DFT results

β-trisilicon tetranitride, substitutional germanium on the silicon site next to substitutional phosphorus on the silicon site, charge 0, spin 1/2, about C1 symmetry, nucleus: N with 1 P at 1.57 Å, 1 Si at 1.72 Å and 1 Ge at 2.02 Å, 2.02 Å from the atom with the most spin
functional: DFT-HSE06
remark: this charge is never the stable one
principal component of A(¹⁴N) with the smallest absolute value: 113 MHz
¹⁴N HFC principal value A_ii (second largest in magnitude): 113 MHz
¹⁴N hyperfine A-tensor eigenvalue with the largest absolute value: 129 MHz
core-polarization contribution to the ¹⁴N isotropic hyperfine coupling constant: -3.04 MHz

aluminium nitride (AlN), substitutional lithium on the aluminum site next to substitutional magnesium on the aluminum site, charge 0, spin 3/2, about Cs symmetry, nucleus: N with 2 Al at 1.86 Å, 1 Li at 1.97 Å and 1 Mg at 2.08 Å, with the most spin
functional: DFT-HSE06
principal component of A(¹⁴N) with the smallest absolute value: -4.93 MHz
¹⁴N HFC principal value A_ii (second largest in magnitude): -5.40 MHz
¹⁴N hyperfine A-tensor eigenvalue with the largest absolute value: 28.9 MHz
core-polarization contribution to the ¹⁴N isotropic hyperfine coupling constant: -11.7 MHz

c-boron nitride, substitutional iron on the boron site, charge -1, spin 2, about D2d symmetry, nucleus: N with 4 B at 1.54 to 1.57 Å, 3.99 Å from the atom with the most spin, mean of 8 alike
functional: DFT-HSE06
principal component of A(¹⁴N) with the smallest absolute value: 0.66 MHz
¹⁴N HFC principal value A_ii (second largest in magnitude): 0.68 MHz
¹⁴N hyperfine A-tensor eigenvalue with the largest absolute value: 1.15 MHz
core-polarization contribution to the ¹⁴N isotropic hyperfine coupling constant: -0.07 MHz

gallium mononitride (GaN), substitutional lithium on the gallium site next to substitutional zinc on the gallium site, charge -1, spin 1, about Cs symmetry, nucleus: N with 3 Ga at 1.95 Å and 1 Li at 2.28 Å, with the most spin
functional: DFT-HSE06
principal component of A(¹⁴N) with the smallest absolute value: -4.71 MHz
¹⁴N HFC principal value A_ii (second largest in magnitude): -4.85 MHz
¹⁴N hyperfine A-tensor eigenvalue with the largest absolute value: 49.1 MHz
core-polarization contribution to the ¹⁴N isotropic hyperfine coupling constant: -18.2 MHz